ScMoO2 in R-3m, (11-20)-oriented surface, 9.1 Å film by vdW-DF-cx (remark: doubtful: a missing or small moment may come from starting with too little spin, or none) → near-Fermi-level density of states (DOS, window half-width ≈ 0.2 eV) 0.571 states/eV per atom
MnP-type WP in Pnma, (010) surface, 6.5 Å film by r2SCAN+SOC → near-Fermi-level density of states (DOS, window half-width ≈ 0.2 eV) 0.501 states/eV per atom
WRhPt in Imm2, (110)-oriented surface, 8.9 Å film by GGA-PBEsol → near-Fermi-level density of states (DOS, window half-width ≈ 0.2 eV) 0.906 states/eV per atom
Mg6Pt5Ag in P2/m, (001) surface, 6.8 Å film by r2SCAN+D3(BJ) (remark: doubtful) → near-Fermi-level density of states (DOS, window half-width ≈ 0.2 eV) 0.292 states/eV per atom
CaTi2Ir3 in P4/mmm by mBEEF → near-Fermi-level density of states (DOS, window half-width ≈ 0.2 eV) 0.498 states/eV per atom
Co3Pt2Al in P4/mmm, (101)-oriented surface, 10.4 Å film by BLYP → near-Fermi-level density of states (DOS, window half-width ≈ 0.2 eV) 1.296 states/eV per atom, degree of spin polarisation around E_F -58.67 %, largest local magnetic moment (spin contribution) 1.959 μ_B
NbSnS4 in C2/m, freestanding sheet, 2 layers by r²SCAN → near-Fermi-level density of states (DOS, window half-width ≈ 0.2 eV) 0.438 states/eV per atom
Sr2AgAl in P2_1/m by r²SCAN → near-Fermi-level density of states (DOS, window half-width ≈ 0.2 eV) 0.612 states/eV per atom
Pd4Ag3 in I4/mmm, (101) surface, 8.3 Å film by GGA-PBEsol → near-Fermi-level density of states (DOS, window half-width ≈ 0.2 eV) 0.941 states/eV per atom
HfZrNb2Si2 in I4mm, (100) surface, 3.8 Å film by GGA-PBEsol → near-Fermi-level density of states (DOS, window half-width ≈ 0.2 eV) 1.428 states/eV per atom
Zr2WGe2 in P4/mbm by r2SCAN+SOC → near-Fermi-level density of states (DOS, window half-width ≈ 0.2 eV) 0.247 states/eV per atom
LaZn2As2 in P-3m1 by HSE → near-Fermi-level density of states (DOS, window half-width ≈ 0.2 eV) 0.308 states/eV per atom
Pt2Ag in P2_1/m, (001)-oriented surface, 8.3 Å film by HSE → near-Fermi-level density of states (DOS, window half-width ≈ 0.2 eV) 0.627 states/eV per atom
RhPtGe2 in Pmn2_1, (010)-oriented surface, 11.1 Å film by GGA-PBEsol → near-Fermi-level density of states (DOS, window half-width ≈ 0.2 eV) 0.544 states/eV per atom
Zr2Ni2In in Cmmm, (110)-oriented surface, 11.3 Å film by WC → near-Fermi-level density of states (DOS, window half-width ≈ 0.2 eV) 0.856 states/eV per atom
Ir2Al8Ge in C2/m, (010) surface, 21.4 Å film by HSE → near-Fermi-level density of states (DOS, window half-width ≈ 0.2 eV) 0.253 states/eV per atom
ScFeC2 in P4/nmm by GGA-PBEsol → near-Fermi-level density of states (DOS, window half-width ≈ 0.2 eV) 0.469 states/eV per atom, degree of spin polarisation around E_F -37.38 %, largest local magnetic moment (spin contribution) 0.816 μ_B
CoPt, (001) film, about 7 Å thick by HSE → near-Fermi-level density of states (DOS, window half-width ≈ 0.2 eV) 0.334 states/eV per atom, degree of spin polarisation around E_F -24.07 %, largest local magnetic moment (spin contribution) 2.259 μ_B
VTa2NbC4 in R3m, (11-20) surface, 6.2 Å film by HSE → near-Fermi-level density of states (DOS, window half-width ≈ 0.2 eV) 0.308 states/eV per atom
Pd5Cu4 in I4/mmm, (101)-oriented surface, 6.7 Å film by r²SCAN → near-Fermi-level density of states (DOS, window half-width ≈ 0.2 eV) 0.817 states/eV per atom
Hf3SiN, (110) film, about 10 Å thick (on the ordered crystal's own axes) by vdW-DF2 → near-Fermi-level density of states (DOS, window half-width ≈ 0.2 eV) 0.708 states/eV per atom
Mg3PtAu2 in P4/mmm, (110)-oriented surface, 4.5 Å film by HSE12s (remark: doubtful) → near-Fermi-level density of states (DOS, window half-width ≈ 0.2 eV) 0.431 states/eV per atom
B2 FeSi, (110)-oriented surface, 17.4 Å film by r2SCAN+rVV10 → near-Fermi-level density of states (DOS, window half-width ≈ 0.2 eV) 0.238 states/eV per atom
HfTiMo2N4 in C2/m by OFR2 → near-Fermi-level density of states (DOS, window half-width ≈ 0.2 eV) 0.425 states/eV per atom
WGe2, (101) film, about 12 Å thick, with Al for the outermost Ge by HSE → near-Fermi-level density of states (DOS, window half-width ≈ 0.2 eV) 0.414 states/eV per atom
Hf4SnGe in P4/mcc, (101)-oriented surface, 4.2 Å film by LDA → near-Fermi-level density of states (DOS, window half-width ≈ 0.2 eV) 1.267 states/eV per atom
LaC8 in P6/mmm, (10-11)-oriented surface, 9.5 Å film by GGA-PBEsol → near-Fermi-level density of states (DOS, window half-width ≈ 0.2 eV) 0.245 states/eV per atom
PdCu2 in I4/mmm, (001)-oriented surface, 13.4 Å film by LDA → near-Fermi-level density of states (DOS, window half-width ≈ 0.2 eV) 0.322 states/eV per atom
TaPd2Au6 in C2/m by MS-B86bl (remark: doubtful) → near-Fermi-level density of states (DOS, window half-width ≈ 0.2 eV) 0.472 states/eV per atom
WSeTe in C2/m, sheet, 2 layers by rev-vdW-DF2 → near-Fermi-level density of states (DOS, window half-width ≈ 0.2 eV) 0.269 states/eV per atom
Cu2Ni3Ge2 in R-3m, (0001)-oriented surface, 12.3 Å film by GGA-PBEsol → near-Fermi-level density of states (DOS, window half-width ≈ 0.2 eV) 0.444 states/eV per atom
Ba2MgAu6Al in R-3m by EV93 → near-Fermi-level density of states (DOS, window half-width ≈ 0.2 eV) 0.440 states/eV per atom